compound, space group, system, theory, remark, result
Zr4Al3, "P6/mmm, No. 191", -, RPBE + Boltzmann transport, the same calculation in r2SCAN missed its lab check, "ρa(673 K), phonon-limited 83.1 uOhm cm; phonon-limited electrical resistivity along c at 673 K 41.5 uOhm cm; average electrical resistivity over crystal directions at 673 K, phonon scattering only 62.3 uOhm cm"
magnesium metal (Mg), "I4/mmm, No. 139", -, r²SCAN + Boltzmann transport, in this method it relaxed into a higher symmetry; the lattice has imaginary phonons at 295 K in one or more functionals, "ρa(673 K), phonon-limited 7.87 uOhm cm; phonon-limited electrical resistivity along c at 673 K 7.88 uOhm cm; average electrical resistivity over crystal directions at 673 K, phonon scattering only 7.87 uOhm cm"
NiAs-type nickel antimonide, -, -, r²SCAN + Boltzmann transport, this method missed its lab check, "ρa(673 K), phonon-limited 18.5 uOhm cm; phonon-limited electrical resistivity along c at 673 K 23.9 uOhm cm; average electrical resistivity over crystal directions at 673 K, phonon scattering only 20.0 uOhm cm"
ZrNi2Al5, I4/mmm, -, PBEsol + Boltzmann transport, the same calculation in r2SCAN missed its lab check, "ρa(673 K), phonon-limited 26.9 uOhm cm; phonon-limited electrical resistivity along c at 673 K 60.7 uOhm cm; average electrical resistivity over crystal directions at 673 K, phonon scattering only 33.0 uOhm cm"
TiPt8, "I4/mmm, No. 139", -, r²SCAN + spin-orbit coupling + Boltzmann transport, the same calculation in r2SCAN missed its lab check, "ρa(673 K), phonon-limited 43.3 uOhm cm; phonon-limited electrical resistivity along c at 673 K 36.0 uOhm cm; average electrical resistivity over crystal directions at 673 K, phonon scattering only 40.6 uOhm cm"
SrAg5, "P6/mmm, No. 191", -, RPBE + Boltzmann transport, the same calculation in r2SCAN missed its lab check, "ρa(673 K), phonon-limited 26.7 uOhm cm; phonon-limited electrical resistivity along c at 673 K 11.3 uOhm cm; average electrical resistivity over crystal directions at 673 K, phonon scattering only 18.3 uOhm cm"
calcium (Ca), "Im-3m, No. 229", -, r²SCAN + Boltzmann transport, the lattice has imaginary phonons at 295 K in one or more functionals, electron-phonon resistivity ρe-ph at T = 673 K 19.0 uOhm cm
LuPdAl, "P-62m, No. 189", -, r²SCAN + Boltzmann transport, this method missed its lab check; the phonons aren't converged; the lattice has imaginary phonons at 295 K in one or more functionals, "ρa(673 K), phonon-limited 89.3 uOhm cm; phonon-limited electrical resistivity along c at 673 K 42.4 uOhm cm; average electrical resistivity over crystal directions at 673 K, phonon scattering only 65.3 uOhm cm"
α-MoSi2, I4/mmm, -, r²SCAN + Boltzmann transport, this method missed its lab check, "ρa(673 K), phonon-limited 49.0 uOhm cm; phonon-limited electrical resistivity along c at 673 K 31.9 uOhm cm; average electrical resistivity over crystal directions at 673 K, phonon scattering only 41.5 uOhm cm"
Al2CuMg, "Cmcm, No. 63", -, RPBE + Boltzmann transport, the same calculation in r2SCAN missed its lab check, "ρa(673 K), phonon-limited 14.6 uOhm cm; ρb(673 K), phonon-limited 22.6 uOhm cm; phonon-limited electrical resistivity along c at 673 K 13.6 uOhm cm; average electrical resistivity over crystal directions at 673 K, phonon scattering only 16.1 uOhm cm"
FeB-type hafnium monosilicide, -, -, PBEsol + Boltzmann transport, the same calculation in r2SCAN missed its lab check, "ρa(673 K), phonon-limited 45.1 uOhm cm; ρb(673 K), phonon-limited 44.0 uOhm cm; phonon-limited electrical resistivity along c at 673 K 43.0 uOhm cm; average electrical resistivity over crystal directions at 673 K, phonon scattering only 44.0 uOhm cm"
θ-CuGa2, -, -, RPBE + Boltzmann transport, the same calculation in r2SCAN missed its lab check, "ρa(673 K), phonon-limited 19.9 uOhm cm; phonon-limited electrical resistivity along c at 673 K 23.7 uOhm cm; average electrical resistivity over crystal directions at 673 K, phonon scattering only 21.0 uOhm cm"
Ti2PbC, "P63/mmc, No. 194", -, RPBE + Boltzmann transport, the same calculation in r2SCAN missed its lab check, "ρa(673 K), phonon-limited 38.9 uOhm cm; phonon-limited electrical resistivity along c at 673 K 158 uOhm cm; average electrical resistivity over crystal directions at 673 K, phonon scattering only 52.0 uOhm cm"
molybdenum phosphide (MoP), "P-6m2, No. 187", -, PBEsol + Boltzmann transport, the same calculation in r2SCAN missed its lab check, "ρa(673 K), phonon-limited 28.5 uOhm cm; phonon-limited electrical resistivity along c at 673 K 21.5 uOhm cm; average electrical resistivity over crystal directions at 673 K, phonon scattering only 25.7 uOhm cm"
Cu2Cd Laves phase, "P63/mmc, No. 194", -, r²SCAN + Boltzmann transport, this method missed its lab check, "ρa(673 K), phonon-limited 14.9 uOhm cm; phonon-limited electrical resistivity along c at 673 K 19.3 uOhm cm; average electrical resistivity over crystal directions at 673 K, phonon scattering only 16.1 uOhm cm"
D022 Al3Ti, I4/mmm, D022 structure, RPBE + Boltzmann transport, the same calculation in r2SCAN missed its lab check, "ρa(673 K), phonon-limited 27.2 uOhm cm; phonon-limited electrical resistivity along c at 673 K 29.1 uOhm cm; average electrical resistivity over crystal directions at 673 K, phonon scattering only 27.8 uOhm cm"
CrB-type calcium monosilicide, -, -, PBEsol + Boltzmann transport, the same calculation in r2SCAN missed its lab check, "ρa(673 K), phonon-limited 86.9 uOhm cm; ρb(673 K), phonon-limited 136 uOhm cm; phonon-limited electrical resistivity along c at 673 K 49.4 uOhm cm; average electrical resistivity over crystal directions at 673 K, phonon scattering only 76.7 uOhm cm"
YAu2, "I4/mmm, No. 139", -, PBEsol + Boltzmann transport, the same calculation in r2SCAN missed its lab check, "ρa(673 K), phonon-limited 25.0 uOhm cm; phonon-limited electrical resistivity along c at 673 K 21.0 uOhm cm; average electrical resistivity over crystal directions at 673 K, phonon scattering only 23.5 uOhm cm"
CrB-type HfAl, -, -, r²SCAN + Boltzmann transport, this method missed its lab check, "ρa(673 K), phonon-limited 33.3 uOhm cm; ρb(673 K), phonon-limited 94.7 uOhm cm; phonon-limited electrical resistivity along c at 673 K 81.2 uOhm cm; average electrical resistivity over crystal directions at 673 K, phonon scattering only 56.7 uOhm cm"
YRu2Si2, "I4/mmm, No. 139", -, r²SCAN + Boltzmann transport, this method missed its lab check, "ρa(673 K), phonon-limited 46.0 uOhm cm; phonon-limited electrical resistivity along c at 673 K 27.9 uOhm cm; average electrical resistivity over crystal directions at 673 K, phonon scattering only 37.9 uOhm cm"
Al5Mo, R-3c, -, r²SCAN + Boltzmann transport, this method missed its lab check, "ρa(673 K), phonon-limited 47.5 uOhm cm; phonon-limited electrical resistivity along c at 673 K 47.2 uOhm cm; average electrical resistivity over crystal directions at 673 K, phonon scattering only 47.4 uOhm cm"
Mg2Cu3Si, "P63/mmc, No. 194", -, RPBE + Boltzmann transport, the same calculation in r2SCAN missed its lab check, "ρa(673 K), phonon-limited 29.8 uOhm cm; phonon-limited electrical resistivity along c at 673 K 13.2 uOhm cm; average electrical resistivity over crystal directions at 673 K, phonon scattering only 21.0 uOhm cm"
ε-NiIn, "P6/mmm, No. 191", -, PBEsol + Boltzmann transport, the same calculation in r2SCAN missed its lab check, "ρa(673 K), phonon-limited 54.5 uOhm cm; phonon-limited electrical resistivity along c at 673 K 8.35 uOhm cm; average electrical resistivity over crystal directions at 673 K, phonon scattering only 19.2 uOhm cm"
orthorhombic rhodium silicide, -, -, PBEsol + Boltzmann transport, the same calculation in r2SCAN missed its lab check, "ρa(673 K), phonon-limited 568 uOhm cm; ρb(673 K), phonon-limited 69.0 uOhm cm; phonon-limited electrical resistivity along c at 673 K 164 uOhm cm; average electrical resistivity over crystal directions at 673 K, phonon scattering only 134 uOhm cm"
YNi4Si, "Cmmm, No. 65", in the setting with a < b, r²SCAN + spin-orbit coupling + Boltzmann transport, the same calculation in r2SCAN missed its lab check, "ρa(673 K), phonon-limited 46.9 uOhm cm; ρb(673 K), phonon-limited 29.6 uOhm cm; phonon-limited electrical resistivity along c at 673 K 37.7 uOhm cm; average electrical resistivity over crystal directions at 673 K, phonon scattering only 36.7 uOhm cm"
NiAs-type rhodium monotelluride, -, -, r²SCAN + Boltzmann transport, this method missed its lab check, "ρa(673 K), phonon-limited 63.6 uOhm cm; phonon-limited electrical resistivity along c at 673 K 50.2 uOhm cm; average electrical resistivity over crystal directions at 673 K, phonon scattering only 58.4 uOhm cm"
CrB-type scandium monosilicide, -, -, RPBE + Boltzmann transport, the same calculation in r2SCAN missed its lab check, "ρa(673 K), phonon-limited 126 uOhm cm; ρb(673 K), phonon-limited 80.2 uOhm cm; phonon-limited electrical resistivity along c at 673 K 23.2 uOhm cm; average electrical resistivity over crystal directions at 673 K, phonon scattering only 47.2 uOhm cm"
Rh2Si, "Pnma, No. 62", -, PBEsol + Boltzmann transport, the same calculation in r2SCAN missed its lab check; the mean free path is too short for Boltzmann transport to be reliable, "ρa(673 K), phonon-limited 98.5 uOhm cm; ρb(673 K), phonon-limited 123 uOhm cm; phonon-limited electrical resistivity along c at 673 K 84.8 uOhm cm; average electrical resistivity over crystal directions at 673 K, phonon scattering only 99.8 uOhm cm"
C16 copper dialuminide, -, -, RPBE + Boltzmann transport, the same calculation in r2SCAN missed its lab check, "ρa(673 K), phonon-limited 13.8 uOhm cm; phonon-limited electrical resistivity along c at 673 K 12.8 uOhm cm; average electrical resistivity over crystal directions at 673 K, phonon scattering only 13.4 uOhm cm"
ZrAu3, Pmmn, with the a axis shorter than b, RPBE + Boltzmann transport, the same calculation in r2SCAN missed its lab check, "ρa(673 K), phonon-limited 82.5 uOhm cm; ρb(673 K), phonon-limited 48.9 uOhm cm; phonon-limited electrical resistivity along c at 673 K 103 uOhm cm; average electrical resistivity over crystal directions at 673 K, phonon scattering only 70.9 uOhm cm"
Ta2Be, "I4/mcm, No. 140", -, r²SCAN + spin-orbit coupling + Boltzmann transport, the same calculation in r2SCAN missed its lab check; the mean free path is too short for Boltzmann transport to be reliable, "ρa(673 K), phonon-limited 97.9 uOhm cm; phonon-limited electrical resistivity along c at 673 K 62.3 uOhm cm; average electrical resistivity over crystal directions at 673 K, phonon scattering only 82.3 uOhm cm"
Y2Rh3Ge, "R-3m, No. 166", -, r²SCAN + spin-orbit coupling + Boltzmann transport, the same calculation in r2SCAN missed its lab check, "ρa(673 K), phonon-limited 95.9 uOhm cm; phonon-limited electrical resistivity along c at 673 K 38.9 uOhm cm; average electrical resistivity over crystal directions at 673 K, phonon scattering only 64.5 uOhm cm"